Calculated properties

* AlAs (aluminum arsenide) (space group F-43m, cubic), tensile axis [111], superimposed isotropic tension held at 2 GPa, remaining stresses relaxed, with the hydrostatically expanded crystal as the stress and strain reference: r²SCAN length of the most stretched Al–As bond at 12.5% tensile strain 2.757 Å, length of the most stretched Al–As bond at 15% tensile strain 2.845 Å, length of the most stretched Al–As bond at 17.5% tensile strain 2.946 Å